DFT results

According to HSE06, the point defect Zn(Mg) in SrMgCu2Ga2 (C2/m, #12) (1 of 4 replaced) has a density of electronic states g(E) within roughly 0.4 eV on either side of the Fermi level of 0.322 states/eV per atom.
At the r2SCAN level, the point defect Rb(Sr) in double perovskite Sr2CoNbO6 (Fm-3m, #225) (1 of 8 replaced) (remark: doubtful: the cells may be in different spin or electronic states, so their differences needn't come from the stated change) shows a cell length a of 7.911 Å, an average bond length at the dopant site (12 nearest neighbors) of 2.872 Å and a change in average atomic volume of 5.865 %.
At the r2SCAN+rVV10 level, a neutral Al-on-Ca antisite in CaAgAl6 (P4/mmm) (32-atom cell) shows a density of electronic states g(E) within roughly 0.4 eV on either side of the Fermi level of 0.254 states/eV per atom.
At the PET-MAD-S 1.6 (machine-learned potential) level, AlGaSSe2 (Cc, #9) shows a volume per atom of 24.3 Å³/atom.
At the PBEsol level, the point defect Au(Rh) (next to 5 Rh and 7 Ru) in Ru5Rh7 (P2/m, #10) (1 of 14 replaced) shows a density of electronic states g(E) within roughly 0.4 eV on either side of the Fermi level of 1.068 states/eV per atom.
At the r2SCAN+rVV10 level, a sheet of ZrPt2Se5Te (Cm) (3 layers) shows a calculated bandgap energy of 0.53 eV.
According to r2SCAN+SOC, the neutral point defect Va(P) in BaPdCu5P2 (P4/mmm, #123) (relative to the pure elements, supercell of 36 atoms) (remark: doubtful: it includes the strain energy of another functional's geometry) has an energy of formation of 2.18 eV.
At the HLE17 level, RhPt8Al2 (C2/m, #12) shows a density of electronic states g(E) within roughly 0.4 eV on either side of the Fermi level of 0.782 states/eV per atom.